Computed values

We ran r2SCAN on a Ga dangling bond (backed by three N) with added F near the interface of Si3N4 on the polar faces of GaN (0.6 Å into the GaN from interface 1, the Ga face, (0001), of GaN against Si3N4) (remark: one site in one model; the site was built around H, so may be tight; a lower structure may be missing; the passivant also bonds to other atoms; not checked against measurements) and found that its binding energy of F (positive for bound) referenced to the F interstitial 4.9 Å deep in GaN, EF at midgap of GaN is 4.77 eV.

When a B atom (bonded to 3 F, and to F of the surface) of intact adsorbed BF3 on fluorinated (-111) surface of monoclinic HfO2 with 18.3 F atoms per nm² (coverage 0.76 per nm²) is calculated with r2SCAN on r2SCAN+rVV10 geometries (remark: the surface is metastable, as it has a lower form; a bond of the surface opens), the net Bader charge of the boron atom in the ground state is 2.47 e, the Q_Bader of B (final state, incl. core-hole charge) is 2.42 e and the Bader electrons gained by the adsorbate upon core-hole creation (overestimates the charge transfer) is 0.31.

We ran r2SCAN+rVV10//rev-vdW-DF2 on the reaction Ta(CH3)(NH)Cl* → Ta(CH3)Cl* + NH* on N-terminated ε-TaN(10-11) (remark: this method puts whole depositions too far uphill) and found that its ΔrE for separately adsorbed species is 0.56 eV.

We ran r2SCAN on interstitial O in amorphous Ga-Zn oxide (Ga:Zn = 1:5) (charge -2, as an oxide ion, with O bonded to Ga at 1.89 Å, Ga at 2.00 Å, Zn at 2.02 Å, Zn at 2.07 Å) (remark: a learned potential made the glass; a lower form exists) and found that its maximum harmonic wavenumber ν̃_max of the defect atoms, host held fixed is 552 cm^-1 and its Bader charge on that O atom is -1.30 e.

When the reaction In-O + H2S → In-SH + H-O of one molecule with one In-O bond in InGaZnO4 glass (at one 2.12 Å bond picked as typical, with the attacked In bonded to 5 O, and the leaving O to 4 In at angles of 90°, 99° and 117° to the bond) is calculated with r2SCAN+rVV10 (remark: this method missed its lab check on reaction energies; a learned potential made the glass; other bonds change too; the search is unsure in glasses with a metal; the attacked bond doesn't fully break), the reaction Gibbs energy at 25 °C and 1 bar partial pressure of each gas is 3.14 eV, the reaction Gibbs energy at 400 °C and 1 bar partial pressure of each gas is 3.81 eV and the reaction Gibbs energy at 900 °C and 1 bar partial pressure of each gas is 4.65 eV.

We ran r2SCAN on an As dangling bond backed by one each of As, Ga and In, with a SH group added, near the interface of Al2O3 on As-terminated In0.5Ga0.5As(001) (1.3 Å into the In0.5Ga0.5As from interface 2, the lower As-terminated (001) face of In0.5Ga0.5As against Al2O3) (remark: one site in one model; the site was built around H, so may be tight; a lower structure may be missing; the passivant also bonds to other atoms; a nearby site is lower; a lower state of another sort isn't counted; not checked against measurements) and found that its SH removal energy to a free SH radical with EF at the In0.5Ga0.5As valence-band maximum is 1.86 eV, its binding energy of SH relative to the free radical (positive = bound), Fermi energy at the In0.5Ga0.5As gap centre is 1.76 eV and its SH binding energy (positive = bound), free-radical reference, Fermi level at the bottom of the In0.5Ga0.5As conduction band is 1.67 eV.

When the reaction Ti(CH3)2Cp2* + H* → Ti(CH3)2(Cp)* + CpH* on Si-terminated C49-TiSi2(021) (axes a < c < b) is calculated with rev-vdW-DF2 (remark: this method missed its lab check; the saddle is only one stage's, and another may be higher; the barrier may be far too high, as the path may not begin at the reactant's lowest pose; DFT didn't follow the whole path), the activation barrier from reactants adsorbed at infinite separation is 1.98 eV.

We ran BEEF-vdW on rev-vdW-DF2 geometries on an ordered monolayer of the alcohol C4H10O (R-OH → RO* + H*, R = butyl, H* on a surface anion) on bare wurtzite ZnO(10-10) (2.98 molecules per nm², 1 per cell) (remark: not checked against measurements) and found that its reaction energy per molecule relative to the uncoated surface and gas-phase molecules (negative = favorable) is -1.26 eV.

We ran TASK on r2SCAN+rVV10 geometries on a shorted capacitor of polar (Pca21) HfO2 (001) between Ti-ended TiN(111) electrodes (10 cation planes thick, rock-salt TiN strained to fit the film, abrupt single-domain model, polarization counted from cubic fluorite) (remark: not checked against measurements) and found that its out-of-plane E-field in the film (negative if depolarizing) is 0.3 MV/cm.

When a surface O atom (bonded to 2 Sn, and to Sn of the adsorbate; 0.7 Å below the adsorbate-free surface's top heavy atom) beside the adsorbed product of the step O-H* + O-Sn(NMe2)3* → (O)2Sn(NMe2)2* + HNMe2 (earlier: Sn(NMe2)4 binds at O-H and loses NMe2 as HNMe2) on hydroxylated SnO2(110) surface of rutile carrying 4.7 terminal plus 4.7 bridging OH per nm² (coverage 0.78 per nm²) is calculated with r2SCAN ΔSCF on r2SCAN+rVV10 geometries (remark: its lab check passed, but had no case like this; the product may have lower forms), the O 1s core ionization energy (relative to the vacuum level of the surface with no adsorbate, calibrated using one experimental peak) is 536.52 eV, the binding energy offset of the oxygen 1s photoemission peak from the substrate's own peak is 0.51 eV, the initial-state contribution to the O 1s core-level shift relative to the substrate peak is 0.45 eV and the final-state contribution to the O 1s core-level shift relative to the substrate peak is 0.06 eV.

When an In atom (bonded to 5 O and 1 H; to 6 O without the defect; 1.85 Å from the defect) at an O vacancy with one H 4.0 Å away (charge -1; as H on metal; the missing O was bonded to 2 In and 2 Zn; the metals nearest to the vacant site are Ga at 1.6 Å, In at 1.6 Å, Zn at 2.1 Å, Ga at 3.2 Å and Zn at 3.4 Å) in amorphous indium gallium zinc oxide with an atomic ratio of In:Ga:Zn = 3:1:1 is calculated with r2SCAN (remark: such values missed their lab check, which had only other elements; a learned potential made the glass; it may ionize in a larger cell; metals trap two of the electrons, and in HSE06 such forms are almost never as stable as charge +1), the C_Q(¹¹⁵In) is -135 MHz and the electric field gradient asymmetry parameter is 0.73.

We ran HSE06 on r2SCAN+rVV10 geometries on the alpha-PbO2-type polymorph of TiO2 with 3 tantalum and 1 lithium co-substituted for titanium in every 16 formula units (lowest arrangement found, stress-free, space group C2) (remark: not checked against measurements; the α-PbO2-type cell's phonons weren't tested) and found that its calculated band gap is 4.33 eV.

When interphase-boundary diffusion of O along coincidence-matched W(110)/N-terminated TiN(111) (matched at 14:13 surface cells, rotated by 0.8°, TiN strained by 0.8% and -2.2%) is calculated with PBEsol (remark: the same calculation in r2SCAN missed its lab check; an idealized interface), the Q ∥ [-111] (incl. any defect formation) is 1.87 eV, the Q ∥ [1-12] (incl. any defect formation) is 1.87 eV, the change in diffusion activation energy from bulk to boundary (direction of lowest activation energy) is 1.66 eV and the difference between grain-boundary and bulk activation energies plus segregation energy (lowest-barrier direction) is -0.66 eV.

We ran r2SCAN+rVV10 on rescaled r2SCAN geometries on interstitial F in Mo2C [Pbcn] (under 1 bar of F2, if no compound forms) (remark: not checked against measurements) and found that its base-10 logarithm of the solid solubility of fluorine at 100 °C in atoms per matrix atom is -8.1, its base-10 logarithm of the solid solubility of fluorine at 400 °C in atoms per matrix atom is -6.3 and its base-10 logarithm of the solid solubility of fluorine at 800 °C in atoms per matrix atom is -5.4.

We ran PBEsol on the band of the rock of CH3 bonded to Si (the highest in wavenumber of 3 such; 2 modes per cell) at the reacting site after the step O-H* + SiMe3(OMe) → O-SiMe2(OMe)* + CH4 on amorphous SiO2 with 4.1 OH/nm² (1.5 nm² cell) (remark: such values missed their lab check in r2SCAN+rVV10; one small patch, and a learned potential made the glass; the product may have lower forms) and found that its mean harmonic wavenumber weighted by IR intensity is 826 cm^-1.

We ran DD-RSH-CAM on Mn on Dy's site in Dy2O3 [Ia-3] (on the 8a site with 6 O neighbours at a mean 2.28 Å) (remark: this charge state isn't settled) and found that its Mn–O nearest-neighbour bond length for charge 0 is 2.00 Å, its Mn displacement from the ideal lattice site, charge state 0 is 0.00 Å, its Mn–O nearest-neighbour bond length for charge -1 is 2.27 Å, its Mn displacement from the ideal lattice site, charge state -1 is 0.00 Å, its Mn–O nearest-neighbour bond length for charge -2 is 2.15 Å and its Mn displacement from the ideal lattice site, charge state -2 is 0.02 Å.